First-principles data

Within PET-OMat-S (machine-learned potential), ordered GaAs0.5P0.5 (Cm, #8) (uniaxial strain ∥ [001]: -2%) is found to have a cell volume per atom of 22.0 Å3/atom.

Within PET-OMAD-S (machine-learned potential), LiPt7 (Fm-3m, #225) is found to have a G_VRH of 85.16 GPa, a VRH-averaged elastic modulus E of 227.3 GPa, a C11 of 307.9 GPa, a C12 of 189.6 GPa, a C44 of 108.7 GPa and a polycrystalline Poisson's ratio ν (Hill average) of 0.335.

Within HSE06@PBE, MgCd5S6 (P3m1, #156) is found to have a calculated minimum direct band gap of 2.316 eV.

In2AlP2As (Imm2, #44) (cell parameters taken from In2GaP2As) was studied in GGA-PBE, where its calculated energy gap equals 1.21 eV.

Cd3Hg3S5Se (P3m1) (-3% biaxial strain in the (0001) plane, other dimensions held) was studied in PET-OMAD-S (machine-learned potential), where its elastic strain energy equals 19.71 meV per atom and its average in-plane stress (σ_xx + σ_yy)/2 (tensile > 0) equals -4.351 GPa.

Within SevenNet-l3i5 (machine-learned potential), ordered Sn0.5GeSi1.5N4 (C2, #5) is found to have a cell volume per atom of 11.3 Å3/atom.

Within TPSS, orthorhombic InVO4 (remark: doubtful: it includes the strain energy of another functional's geometry) is found to have an energy relative to the C2/m phase of -20.75 meV per atom.

B2NP (Cmm2) (at 3 GPa) was studied in PBE+D3(BJ), where its unit-cell edge length a equals 2.812 angstrom, its lattice parameter b equals 6.581 angstrom, its c-axis length equals 5.007 angstrom, its ρ_calc equals 2.387 g/cm3, its average nearest-neighbor distance equals 1.553 angstrom and its smallest first-neighbour distance of phosphorus equals 1.768 angstrom.